Simulation summary

interstitial O near the interfaces of HfO₂ on an interfacial SiO₂ layer on Si(001) (0.8 Å into the Si from interface 1, the upper (001) face of Si against SiO2, bonded to 2 Si at charge 0) was studied in HISS (remark: one site in one model; shallow levels aren't counted), where its stable charge across the gap of Si equals 0.00 e. Within HSE, a Si dangling bond (backed by three O) with B in place of the Si near the interface of SiO2 on Si(001) (3.1 Å into the amorphous SiO2 from interface 1) (remark: one site in one model; shallow levels aren't counted) is found to have a stable charge across the gap of Si of 0.00 e. an N vacancy with added S near the interface of Si3N4 on Si(001) (0.1 Å into the Si from interface 1) was studied in HISS (remark: one site in one model; shallow levels aren't counted), where its stable charge across the gap of Si equals 1 e. Within r²SCAN, a Si dangling bond (backed by three Si, a model of the Pb1 centre) with added H near the interface of interface between Si₄O₅N₂ and Si(001) (1.1 Å into the Si from interface 2) (remark: one site in one model; shallow levels aren't counted; a lower structure may be missing) is found to have a stable charge across the gap of Si of 0.00 e. Within r²SCAN, a Si DB (three Si back bonds) with the DB atom replaced by N near the HfO₂/Si(001) interface (0.7 Å into the Si from interface 2, the lower (001) face of Si against HfO2) (remark: one site in one model; shallow levels aren't counted) is found to have a stable charge across the gap of Si of 0.00 e. Within r²SCAN, vacant O site near the junction of Si₂N₂O with the (001) surface of Si (2.3 Å into the amorphous Si2N2O from interface 2, at a site bonded to 2 Si) (remark: one site in one model; shallow levels aren't counted) is found to have a stable charge across the gap of Si of 0.00 e.